First-principles data

rev-vdW-DF2 gives the reaction CuI* → Cu* + I* on Al-terminated θ-CuAl2(001) precovered with 10.9 Al per nm² (1.46 nm² cell) (remark: the saddle has no imaginary mode on a rigid slab) a d(Cu–I) at the transition state for the bond being cleaved of 3.28 Å, a net adsorbate charge at the transition state from Bader analysis of -1.92 e and a ZPE correction to E_a,fwd of -0.01 eV.